Computed values

Au7Pd2In2 [Immm, #71] was studied in SCAN+rVV10 (remark: doubtful: it includes the strain energy of another functional's geometry), where its E_f equals -0.2 eV atom⁻¹.
ThRhAs [F-43m, #216] was studied in MACE-MPA-0 (machine-learned potential), where its polycrystalline longitudinal elastic wave velocity vl equals 4.275 km s⁻¹, its transverse sound velocity vt of the polycrystalline aggregate equals 1.905 km s⁻¹ and its Debye temperature from elastic constants equals 227.4 K.
Within HSE06 hybrid DFT, NbAgCu4 [F-43m, #216] is found to have a K0 of 149 GPa.
Within HSE12s, CoNi4 [I4/mmm, #139] is found to have a theoretical bandgap of 0.0 eV.
Within DFT (PBEsol), Na3CrI6 [P-31c, #163] is found to have a K0 of 14 GPa.
Within r2SCAN meta-GGA, WCo6Al5 [Cmmm, #65] (antiferromagnetic order between adjacent (001) planes) (remark: doubtful: it includes the strain energy of another functional's geometry) is found to have a ΔE vs. the FM-initialized calculation of 28.41 meV per Co atom.
Nb3Cr2 [P4/mmm, #123] was studied in SCAN, where its theoretical bandgap equals 0.0 eV.
C6H5NO3 [P21/m, #11] (2 GPa) was studied in MS-PBEl, where its theoretical minimum direct energy gap equals 2.993 eV.